RuO(NO3)2 [P21/c] by r²SCAN+rVV10 → max. atomic moment 0.46 μ_B, μ_0M 0.00 T, min(E_non-FM) − E_FM -35 meV per magnetic atom
triclinic Ca3 Fe4 O24 V6 [P-1] by r²SCAN+U → max. atomic moment 3.98 μ_B, μ_0M 0.00 T, min(E_non-FM) − E_FM -10 meV per magnetic atom
triclinic F1 S4 Ti3 [P1] by r²SCAN+rVV10 → max. atomic moment 0.73 μ_B, μ_0M 0.02 T, spin polarization ratio at the Fermi energy (absolute value) 9 %
hexagonal N3 Nb2 Ni1 [P-62m] by r²SCAN (remark: the magnetic order is undecided) → max. atomic moment 0.62 μ_B, μ_0M 0.12 T, spin polarization ratio at the Fermi energy (absolute value) 16 %, min(E_non-FM) − E_FM 3.3 meV per magnetic atom
ZrTiVO6 [C2] by r²SCAN+U → max. atomic moment 0.78 μ_B, μ_0M 0.12 T, min(E_non-FM) − E_FM 2 meV per magnetic atom
cubic Fe3 In1 N1 [Pm-3m] by r²SCAN → max. atomic moment 2.29 μ_B, μ_0M 0.00 T, spin polarization ratio at the Fermi energy (absolute value) 0.00 %, min(E_non-FM) − E_FM -14 meV per magnetic atom
Cr2NiIn [P4mm] by r²SCAN → max. atomic moment 2.92 μ_B, μ_0M 0.00 T, spin polarization ratio at the Fermi energy (absolute value) 0.00 %
trigonal Co1 Ga1 S5 Ta1 [P-3m1] by r²SCAN+rVV10 (remark: the magnetic order is undecided) → max. atomic moment 0.27 μ_B, μ_0M 0.05 T, spin polarization ratio at the Fermi energy (absolute value) 58 %, min(E_non-FM) − E_FM 0.0 meV per magnetic atom